At the r²SCAN level, V_Os in OsSi (Pm3̄m) (remark: not checked against measurements; uses lower magnetic states in which it wasn't relaxed) shows a migration volume of 8.2 Å³ and a magnitude of the saddle's imaginary frequency of 3.7 THz.
At the rev-vdW-DF2//r²SCAN+rVV10 level, the reaction Mo(NtBu)2(NMe2)2 → Mo(NtBu)2(NMe2)* + NMe2* (Mo(NtBu)2(NMe2)2 = bis(tert-butylimido)bis(dimethylamido)molybdenum) at a full inhibitor layer of 3-hexyne (bound by hexyne → C6H9* + ½ H2; 3.4 per nm²) on bare W(110) (1.48 nm² cell) (remark: not checked against measurements; a higher saddle may lie on the way; its electronic state is in doubt) shows an activation barrier (from the adsorbed state) of 4.12 eV.
At the optB88-vdW//rev-vdW-DF2 level, cyclic CH₂CH₂CH₂CH₂CH₂CH₂ adsorbed on Si-terminated Mo₅Si₃(110) (remark: the same calculation in rev-vdW-DF2 missed its lab check) shows an adsorption energy (negative if bound) of -0.61 eV and a formation energy (against CH4(g) and H2(g)) of 3.22 eV.
At the B3LYP-D4/C-PCM level, the intermediate in the aqueous cleavage of the Si-O bond of Si(OH)3-OAs(OH)2 (a cluster model of arsenic-doped oxide) by acid hydrolysis with H3O⁺ (3 further explicit waters, etchant at 1 mol/L, associative path; at this point: adduct) shows a Si-O distance (bond to the leaving group) of 1.787 Å.
According to r²SCAN+rVV10, an inhibitor layer of trichloro(propyl)silane (bound by Si(nPr)Cl3 + H* → SiC3H7Cl2* + HCl) on amorphous Si₃N₄ film surface with NH₂ and NH site densities of 4.3 and 4.3 nm⁻², respectively (in-plane cell area 1.16 nm²) (remark: this method missed its lab check on layers' densities and losses; one patch of a glass that a learned potential made; sensitive to the site; the slab has a lower form) has a reaction energy per added molecule (from 0 to 0.9 per nm²) of -0.54 eV, a reaction energy per added molecule (from 0.9 to 1.7 per nm²) of -0.25 eV, a reaction energy per added molecule (from 1.7 to 2.6 per nm²) of 0.09 eV and a reaction energy per added molecule (from 2.6 to 3.4 per nm²) of 0.67 eV.
According to r²SCAN+rVV10//rev-vdW-DF2, the reaction SiH2Cl2* → SiHCl2* + H* on Cu(111) (remark: the same calculation in rev-vdW-DF2 missed its lab check) has an activation barrier from the adsorbed reactant of 0.03 eV and an energy of the transition state relative to the gas-phase reactant of -0.83 eV.
At the LAK on r²SCAN geometries level, an O atom (bonded to 3 Ga; 3.72 Å from the defect) at interstitial H (charge +1; as a hydroxyl; nearest metals Ga at 2.4 Å, Ga at 2.5 Å, In at 2.5 Å, Ga at 2.8 Å and Ga at 2.9 Å) in amorphous oxide of In and Ga in the atomic ratio 1:5 (remark: such values missed their lab check; a learned potential made the glass) shows a quadrupole coupling C_Q of ¹⁷O of 6.77 MHz.
According to r²SCAN+rVV10//rev-vdW-DF2, CH₂CHOH* on Ir(111) (remark: the same calculation in rev-vdW-DF2 missed its lab check on binding energies) has a harmonic free energy of adsorption at 10 Pa (200 °C) of -0.44 eV, a harmonic free energy of adsorption at 10 Pa (300 °C) of -0.15 eV and a harmonic free energy of adsorption at 10 Pa (400 °C) of 0.13 eV.
At the r²SCAN+rVV10 + spin-orbit coupling level, OH_N defect in free-standing single-layer h-BN (remark: one charge is never the lowest in HSE06 (negative U); the conduction band edge is a weakly bound state; such values missed their lab check) shows a transition level below conduction band (+2/+1) of 6.00 eV and a transition level below conduction band (+1/0) of 5.73 eV.
According to HSE06, an O vacancy holding one H in amorphous In-Ga-Zn oxide (In:Ga:Zn = 1:1:2) (mean over 3 sites with 2 Ga + 1 Zn around the site) (remark: a learned potential made the glass; not checked against measurements) has a reaction energy per H of filling the vacancy from H2 gas (negative if favourable) (charge +2 when empty and +1 when filled, Fermi level at the conduction band minimum) of -0.38 eV.
According to HSE06-D3(BJ)//r²SCAN+rVV10, the reaction PH3(g) → PH2* + H* (dissociative adsorption) at the two atoms of one dimer (bare Si and bare Si) on clean Si(001)-2×1 with a single P atom at the nearest non-bonded equivalent surface site (in-plane supercell area 2.36 nm²) (remark: r2SCAN+rVV10 missed its lab check on barriers; the adsorbed state is at another site) has an activation barrier (from the adsorbed state) of 0.82 eV.
According to B2GP-PLYP-D3(BJ)//ωB97X-D3(BJ), the gas-phase dissociative ionization e⁻ + SiH3(vinyl) → SiH2(vinyl)⁺ + H + 2 e⁻ (remark: not checked against measurements) has a thermochemical threshold energy at 0 K of 10.81 eV.